Calculations on interstitial Pd in cubic SrTiO3 (Pm-3m) with r²SCAN yield a Bader charge of the Pd atom in charge state +2 of 0.76 e and a Bader charge of the Pd atom in charge state 0 of 0.11 e.